Calculated properties

CsPb$_2$Br$_5$ [Cmmm] was studied in r2SCAN+rVV10, where its volume per atom equals 38.3 Å3/atom.
Within DFT (r2SCAN), YNi$_3$Si$_2$ [P6/mmm] is found to have a net magnetization of 0.13 μB per atom.
Within DFT (r2SCAN), Fe$_6$IrGe [R$\bar{3}$m] is found to have a volume per atom of 12.5 Å3/atom.
AgHg2O2Cl [P6222] was studied in r2SCAN+rVV10, where its volume per atom equals 19.6 Å3/atom.
AgRuF7 [Cm] was studied in DFT (r2SCAN), where its density ρ equals 3.41 g/cm^3, its energy relative to competing phases equals 48 meV per atom and its cohesion energy equals 3.41 eV/atom.
Tl$_2$YBiSe$_4$ [C2/c] was studied in hybrid DFT (HSE06), where its theoretical minimum direct band gap equals 1.92 eV.
Within DFT (r2SCAN), Co$_2$Pd$_2$Pt$_6$Si [P4/mmm] is found to have a heat of formation of -0.24 eV/atom.
Gd3O4Br [P4/mmm] was studied in r2SCAN+rVV10 (remark: the magnetic order is undecided), where its net magnetization equals 0.88 μB per atom.
huntite-type gadolinium chromium borate was studied in r2SCAN+U, where its volume per atom equals 9.8 Å3/atom.
ZnFe3O4 [C2/c] was studied in r2SCAN+U, where its highest magnetic moment on any atom equals 3.40 μ_B, its volume magnetization μ$_{0M}$ equals 0.00 T and its energy by which FM order is favored over the best competing order equals -47 meV per magnetic atom.
Within DFT (r2SCAN), Be$_2$B$_2$O$_5$ [C2/c] is found to have a density ρ of 2.69 g/cm^3 and a cohesion energy of 6.50 eV/atom.
KNaTeO3 [P63] was studied in DFT (PBE), where its volume per atom equals 18.3 Å3/atom.